Computed values

r2SCAN+rVV10 on rescaled PBEsol geometries predicts that the solute Bi on the (100) surface of Cu (Fm-3m) (unreconstructed, with the step along [011], on the vicinal (9 -1 1) surface with terraces 11.4 Å wide, one Bi per 7.6 Å of step) (remark: this method missed its lab check) has a binding energy to the step (from its best terrace site to its best step site, positive if it gathers at steps) of 0.19 eV, a change in the step energy per length (on moving the Bi from the terrace to the step) of -25 meV/Å, a log10 of the ratio of its best step site's occupancy to its best terrace site's (dilute Boltzmann estimate at 25 °C) of 3.2, a log10 of the ratio of its best step site's occupancy to its best terrace site's (dilute Boltzmann estimate at 200 °C) of 2.0 and a log10 of the ratio of its best step site's occupancy to its best terrace site's (dilute Boltzmann estimate at 400 °C) of 1.4.